Computed values

Within r²SCAN, harmonic, rhombohedral RbSr3BiO6 (No. 167) (element: Sr) is found to have a root-mean-square displacement of Sr along one axis at 298 K by r2SCAN of 0.103 Å.
Ag2ICl (P3m1) was studied in r²SCAN+rVV10, where its calculated least direct gap equals 1.29 eV.
trigonal yttrium oxyselenide (No. 164) was studied in HSE06, where its calculated band gap equals 3.20 eV.
rhombohedral Li3NHBr (No. 160) was studied in r²SCAN, where its density equals 2.62 g/cm³, its energy above competing phases equals 31 meV/atom and its cohesive energy equals 3.14 eV/atom.
Within GGA-PBEsol, tetragonal RbGaH4 (No. 129) (window: 1500 3000) is found to have a highest vibration at Γ, without the longitudinal shift of 1826 cm⁻¹.
tetragonal Zr2O2SeS (No. 99) was studied in r²SCAN, where its volume equals 14.4 Å³/atom.
cubic LiScCoSn (No. 216) was studied in r²SCAN, where its volume equals 16.0 Å³/atom.
tetragonal Rb3Ga5Al4 (No. 119) was studied in r²SCAN with independent particles and r²SCAN's gap, at long wavelengths, where its long-wave birefringence by independent particles equals 0.049 and its long-wave refractive index by independent particles equals 4.69.